First-principles data

BeRuTi2 [P4/mmm]
functional: WC
remark: doubtful: it includes the strain energy of another functional's geometry
mixing enthalpy with respect to Pm-3m BeTi and Pm-3m RuTi: 47.17 meV per atom

V4GeSn3 [P-43m]
functional: DFT (PBEsol)
remark: not the ground state
density of electronic states g(E) within roughly 0.2 eV on either side of the Fermi level: 2.032 states/eV per atom
spin polarization P close to the Fermi level: 72.00 %
maximum site-projected spin moment: 1.044 μB

CdHgZn2S4 [R3m]
functional: DFT (PBEsol)
remark: doubtful
relative permittivity εr (electronic contribution, averaged over directions): 7.413
zero-frequency electronic refractive index (directional average): 2.723

SnGeSi4 [P3m1]
functional: DFT (PBEsol)
B0: 75 GPa